Simulation summary

Zr2HfCa3As6 (C2/m) by r²SCAN => wavelength (dip in reflectance) 450 nm, reflectance (dip in reflectance) 27 %
Rh5Ti4Y (P4/mmm) by r²SCAN => wavelength (dip in reflectance) 560 nm, reflectance (dip in reflectance) 44 %
Ir3Zr2Ca (P4/mmm) by r²SCAN => wavelength (dip in reflectance) 500 nm, reflectance (dip in reflectance) 36 %
HfNiRuGa (F-43m) by r²SCAN => wavelength (dip in reflectance) 560 nm, reflectance (dip in reflectance) 44 %
ZnRh4Zr3 (R-3m) by r²SCAN => wavelength (dip in reflectance) 560 nm, reflectance (dip in reflectance) 40 %
ordered Cu3Ge0.75Si0.25 (P4/mmm) by r²SCAN => wavelength (dip in reflectance) 420 nm, reflectance (dip in reflectance) 39 %
SnAuMg3 (Pmma) by r²SCAN => wavelength (dip in reflectance) 740 nm, reflectance (dip in reflectance) 67 %
NiSmP (P63/mmc) by r²SCAN => wavelength (dip in reflectance) 430 nm, reflectance (dip in reflectance) 28 %